{"compound": "Sn4Ge2PbSi", "space_group": "#8", "method": "LDA", "remark": "doubtful: it includes the strain energy of another functional's geometry", "mixing enthalpy with respect to R-3m Sn2GeSi and R-3m Sn2GePb [meV/atom]": -0.186}